First-principles data

With LAK on r2SCAN geometries, we obtain for a hydroxyl's O at interstitial H (charge +1) in amorphous In-Ga-Zn oxide (In:Ga:Zn = 1:3:2) (remark: such values missed their lab check; a learned potential made the glass) a ¹⁷O C_Q magnitude (mean of 21 sites) of 5.83 MHz, a minimum absolute nuclear quadrupole coupling constant C_Q of oxygen-17 among 21 sites of 3.07 MHz, a largest absolute ¹⁷O quadrupole coupling constant C_Q among 21 sites of 7.11 MHz, a standard deviation (1σ) of the magnitude of the ¹⁷O quadrupolar coupling constant C_Q over 21 sites of 1.14 MHz, a mean absolute nuclear quadrupole coupling constant C_Q of oxygen-17 across the 4 sites bonded to 1 indium and 1 gallium neighbours of 6.00 MHz and a size of the quadrupole coupling C_Q of ¹⁷O (mean over the 3 sites where it's bonded to 1 In, 1 Ga and 1 Zn) of 5.99 MHz.
With r2SCAN, we obtain for a hydroxyl's O at interstitial H (charge +1) in a-InGaZnO4 (low density, 4.75 g/cc) (remark: such values missed their lab check; a learned potential made the glass; some sites aren't minima in HSE06; some sites include a lasting rearrangement of the glass) a mean absolute nuclear quadrupole coupling constant C_Q of oxygen-17 across the 3 sites bonded to 2 indium and 1 gallium neighbours of 5.17 MHz, a mean absolute nuclear quadrupole coupling constant C_Q of oxygen-17 across the 3 sites bonded to 2 indium and 1 zinc neighbours of 6.16 MHz, a size of the quadrupole coupling C_Q of ¹⁷O (mean over the 3 sites where it's bonded to 3 In) of 5.33 MHz, a mean absolute nuclear quadrupole coupling constant C_Q of oxygen-17 across the 3 sites bonded to 1 indium and 1 gallium neighbours of 6.57 MHz, a size of the quadrupole coupling C_Q of ¹⁷O (mean over the 3 sites where it's bonded to 1 In, 1 Ga and 1 Zn) of 5.90 MHz and a mean absolute nuclear quadrupole coupling constant C_Q of oxygen-17 across the 7 sites bonded to 1 indium and 2 zinc neighbours of 5.14 MHz.
With HSE06 on r2SCAN geometries, we obtain for a hydroxyl's O at interstitial H (charge +1) in In-Zn-O in the amorphous phase (In:Zn at. ratio 5:1) (remark: such values missed their lab check; a learned potential made the glass) a ¹⁷O C_Q magnitude (mean of 8 sites) of 4.87 MHz, a minimum absolute nuclear quadrupole coupling constant C_Q of oxygen-17 among 8 sites of 4.15 MHz, a largest absolute ¹⁷O quadrupole coupling constant C_Q among 8 sites of 6.60 MHz and a standard deviation (1σ) of the magnitude of the ¹⁷O quadrupolar coupling constant C_Q over 8 sites of 0.85 MHz.
With r2SCAN, we obtain for the O atom (of those within 4 Å) whose 1s level changes most at an O vacancy holding one H (charge +1) in Ga-Zn-O in the amorphous phase (Ga:Zn at. ratio 5:1) (remark: such values missed their lab check; a learned potential made the glass; some sites include a lasting rearrangement of the glass) a ¹⁷O C_Q magnitude (mean of 6 sites) of 5.00 MHz, a minimum absolute nuclear quadrupole coupling constant C_Q of oxygen-17 among 6 sites of 3.85 MHz, a largest absolute ¹⁷O quadrupole coupling constant C_Q among 6 sites of 5.94 MHz and a standard deviation (1σ) of the magnitude of the ¹⁷O quadrupolar coupling constant C_Q over 6 sites of 0.69 MHz.
With r2SCAN, we obtain for a hydroxyl's O at an O vacancy holding two H (charge +2) in In-Ga-O in the amorphous phase (In:Ga at. ratio 3:1) (remark: such values missed their lab check; a learned potential made the glass; some sites include a lasting rearrangement of the glass) a ¹⁷O C_Q magnitude (mean of 4 sites) of 5.32 MHz, a minimum absolute nuclear quadrupole coupling constant C_Q of oxygen-17 among 4 sites of 4.51 MHz, a largest absolute ¹⁷O quadrupole coupling constant C_Q among 4 sites of 6.27 MHz and a standard deviation (1σ) of the magnitude of the ¹⁷O quadrupolar coupling constant C_Q over 4 sites of 0.72 MHz.
Calculations on the O atom (of those within 4 Å) whose 1s level changes most at an O vacancy (charge +2) in In-Zn-O in the amorphous phase (In:Zn at. ratio 1:2) with r2SCAN (remark: such values missed their lab check; a learned potential made the glass; some sites aren't minima in HSE06; some sites include a lasting rearrangement of the glass) yield a ¹⁷O C_Q magnitude (mean of 8 sites) of 3.51 MHz, a minimum absolute nuclear quadrupole coupling constant C_Q of oxygen-17 among 8 sites of 1.49 MHz, a largest absolute ¹⁷O quadrupole coupling constant C_Q among 8 sites of 5.50 MHz and a standard deviation (1σ) of the magnitude of the ¹⁷O quadrupolar coupling constant C_Q over 8 sites of 1.33 MHz.
With LAK on r2SCAN geometries, we obtain for the O atom (of those within 4 Å) whose 1s level changes most at an O vacancy (charge 0) in amorphous multicomponent oxide with In, Ga and Zn cations in a mole ratio of 2:3:1 (remark: such values missed their lab check; a learned potential made the glass; some sites may ionize in a larger cell) a ¹⁷O C_Q magnitude (mean of 7 sites) of 3.84 MHz, a minimum absolute nuclear quadrupole coupling constant C_Q of oxygen-17 among 7 sites of 2.80 MHz, a largest absolute ¹⁷O quadrupole coupling constant C_Q among 7 sites of 5.21 MHz and a standard deviation (1σ) of the magnitude of the ¹⁷O quadrupolar coupling constant C_Q over 7 sites of 0.84 MHz.
With LAK on r2SCAN geometries, we obtain for a hydroxyl's O at interstitial H (charge -1; with two electrons trapped on metals) in Ga-Zn-O in the amorphous phase (Ga:Zn at. ratio 1:2) (remark: such values missed their lab check; a learned potential made the glass; some sites may ionize in a larger cell; some sites include a lasting rearrangement of the glass; most sites are probably less stable than at charge +1) a ¹⁷O C_Q magnitude (mean of 8 sites) of 5.74 MHz, a minimum absolute nuclear quadrupole coupling constant C_Q of oxygen-17 among 8 sites of 3.00 MHz, a largest absolute ¹⁷O quadrupole coupling constant C_Q among 8 sites of 6.81 MHz and a standard deviation (1σ) of the magnitude of the ¹⁷O quadrupolar coupling constant C_Q over 8 sites of 1.27 MHz.
Calculations on a hydroxyl's O at an O vacancy holding two H (charge +2) in In-Zn-O in the amorphous phase (In:Zn at. ratio 1:1) with LAK on r2SCAN geometries (remark: such values missed their lab check; a learned potential made the glass; some sites aren't minima in HSE06) yield a ¹⁷O C_Q magnitude (mean of 4 sites) of 5.27 MHz, a minimum absolute nuclear quadrupole coupling constant C_Q of oxygen-17 among 4 sites of 4.24 MHz, a largest absolute ¹⁷O quadrupole coupling constant C_Q among 4 sites of 5.95 MHz and a standard deviation (1σ) of the magnitude of the ¹⁷O quadrupolar coupling constant C_Q over 4 sites of 0.81 MHz.
Calculations on the O atom (of those within 4 Å) whose 1s level changes most at an O vacancy (charge +2) in amorphous multicomponent oxide with In, Ga and Zn cations in a mole ratio of 2:1:2 with HSE06 on r2SCAN geometries (remark: such values missed their lab check; a learned potential made the glass; some sites include a lasting rearrangement of the glass) yield a ¹⁷O C_Q magnitude (mean of 16 sites) of 4.14 MHz, a minimum absolute nuclear quadrupole coupling constant C_Q of oxygen-17 among 16 sites of 1.72 MHz, a largest absolute ¹⁷O quadrupole coupling constant C_Q among 16 sites of 6.45 MHz and a standard deviation (1σ) of the magnitude of the ¹⁷O quadrupolar coupling constant C_Q over 16 sites of 1.46 MHz.
Calculations on the O atom (of those within 4 Å) whose 1s level changes most at an O vacancy holding two H (charge 0) in amorphous multicomponent oxide with In, Ga and Zn cations in a mole ratio of 1:3:6 with r2SCAN (remark: such values missed their lab check; a learned potential made the glass; some sites include a lasting rearrangement of the glass) yield a ¹⁷O C_Q magnitude (mean of 4 sites) of 3.32 MHz, a minimum absolute nuclear quadrupole coupling constant C_Q of oxygen-17 among 4 sites of 2.48 MHz, a largest absolute ¹⁷O quadrupole coupling constant C_Q among 4 sites of 4.43 MHz and a standard deviation (1σ) of the magnitude of the ¹⁷O quadrupolar coupling constant C_Q over 4 sites of 0.83 MHz.
Calculations on the O atom (of those within 4 Å) whose 1s level changes most at an O vacancy (charge 0) in amorphous multicomponent oxide with In, Ga and Zn cations in a mole ratio of 5:1:6 with HSE06 on r2SCAN geometries (remark: such values missed their lab check; a learned potential made the glass; some sites may ionize in a larger cell; some sites include a lasting rearrangement of the glass) yield a ¹⁷O C_Q magnitude (mean of 15 sites) of 3.16 MHz, a minimum absolute nuclear quadrupole coupling constant C_Q of oxygen-17 among 15 sites of 1.02 MHz, a largest absolute ¹⁷O quadrupole coupling constant C_Q among 15 sites of 5.81 MHz and a standard deviation (1σ) of the magnitude of the ¹⁷O quadrupolar coupling constant C_Q over 15 sites of 1.33 MHz.